DFT results

When SrCaIr$_{3}$Rh (R-3m) (ordered, space group R-3m, 25% unlike pairs) is calculated with mBEEF (remark: doubtful: it includes the strain energy of another functional's geometry), the E$_{form}$ is -0.32 eV atom⁻¹. We ran GGA-PBEsol on CaRuCuSi2 (F222) (F222 order) and found that its DOS within ~0.4 eV of E$_{F}$ is 0.463 states/eV per atom and its ΔE vs. I-4m2 order is -29.36 meV/atom. When K$_{2}$LiGaF$_{6}$ (Fm-3m) (at 2.5 GPa) is calculated with r²SCAN, the cell volume per atom is 11.9 Å³ per atom. We ran r²SCAN on Mn$_{2}$Co$_{2}$Al$_{7}$ (C2/m) and found that its cell volume per atom is 13.6 Å³ per atom.